Task: estimate the PBEsol on HSE06 geometries result for a fluorine–vacancy defect pair (F_{O}–V_{O}) in monoclinic zirconium oxide in P21/c (charge 0, spin 1/2, on the O site with 4 Zr at a mean 2.21 Å and the O site with 3 Zr at a mean 2.09 Å, about C1 symmetry, nucleus: Zr with 7 O at 2.04 to 2.29 Å, 5.81 Å from the atom with the most spin) (remark: hardly checked against measurements for such a metal; the orbital term is left out, and may be large; the isotropic part lacks core polarization).
Answer: anisotropic component (A∥ − A_iso)/2 of the ⁹¹Zr hyperfine tensor 0.66 MHz

Task: estimate the HSE06 result for Cu on Hf's site in HfZrO4 in Pc (polar orthorhombic phase, Hf and Zr in alternate (001) planes, charge -2, spin 1/2, about C1 symmetry, nucleus: Zr with 7 O at 2.02 to 2.37 Å, 3.62 Å from the atom with the most spin) (remark: hardly checked against measurements for such a metal; the isotropic part lacks core polarization).
Answer: anisotropic component (A∥ − A_iso)/2 of the ⁹¹Zr hyperfine tensor -0.32 MHz